Simulation summary

Task: estimate the DFT-PBEsol result for SiSn [No. 119].
Answer: density of electronic states g(E) within roughly 0.4 eV on either side of the Fermi level 0.115 states/eV per atom

Task: estimate the DFT-r2SCAN result for Mg3Pt12Ag intermetallic [No. 123].
Answer: density of electronic states g(E) within roughly 0.4 eV on either side of the Fermi level 0.739 states/eV per atom

Q: What does DFT-r2SCAN give for a strontium dopant on a titanium site (15-fold site) in titanium germanide Ti5Ge3 [No. 193] (on 1 of 20 sublattice sites)?
A: The density of electronic states g(E) within roughly 0.4 eV on either side of the Fermi level is 0.691 states/eV per atom.

Q: What does rVV10 give for the neutral tin self-interstitial in Hf2Se5SnTe [No. 8] (27-atom host supercell)?
A: The density of electronic states g(E) within roughly 0.4 eV on either side of the Fermi level is 0.275 states/eV per atom.

Q: What does DFT-PBEsol give for a neutral aluminum-on-copper antisite defect in Rh3CuAl4 intermetallic [No. 47] (32-atom host supercell)?
A: The density of electronic states g(E) within roughly 0.4 eV on either side of the Fermi level is 0.312 states/eV per atom.

Q: What does TASK give for Nb2O3 [C2/c]?
A: The density of electronic states g(E) within roughly 0.4 eV on either side of the Fermi level is 0.224 states/eV per atom.

Q: What does DFT-PBEsol give for a lead dopant on a tin site in magnesium titanium tin carbide MgTi4SnC2 [No. 187] (on 1 of 4 sublattice sites)?
A: The density of electronic states g(E) within roughly 0.4 eV on either side of the Fermi level is 0.596 states/eV per atom.

Q: What does DFT-PBEsol give for MgRh6SiAs3 [P-6m2]?
A: The density of electronic states g(E) within roughly 0.4 eV on either side of the Fermi level is 0.451 states/eV per atom.

Task: estimate the DFT-r2SCAN result for Fe substituting for Ni (6-fold site) in MnNi5Se8 [I-4m2] (1 in 10) (remark: doubtful).
Answer: density of electronic states g(E) within roughly 0.4 eV on either side of the Fermi level 0.504 states/eV per atom, spin polarization near EF -41.65 %, net spin magnetic moment per cell 6.317 Bohr magnetons and maximum spin magnetic moment on a single atom 3.867 Bohr magnetons

Task: estimate the DFT-HSE06 result for a neutral iridium-on-scandium antisite defect (11-fold site) in Sc4IrCo2 intermetallic [No. 166] (28-atom host supercell).
Answer: density of electronic states g(E) within roughly 0.4 eV on either side of the Fermi level 0.448 states/eV per atom

Task: estimate the DFT-PBEsol result for a copper dopant on a chromium site in chromium tin oxide CrSnO2 [No. 194] (on 1 of 8 sublattice sites) (remark: doubtful: the run may have ended in a false, metastable or unconverged electronic or spin state).
Answer: density of electronic states g(E) within roughly 0.4 eV on either side of the Fermi level 0.346 states/eV per atom, spin polarization near EF 58.31 % and net spin magnetic moment per cell 19.62 Bohr magnetons

Q: What does r²SCAN+SOC give for a magnesium dopant on an indium site in titanium indium tin carbide Ti4InSnC2 [No. 187] (on 1 of 4 sublattice sites)?
A: The density of electronic states g(E) within roughly 0.4 eV on either side of the Fermi level is 0.408 states/eV per atom.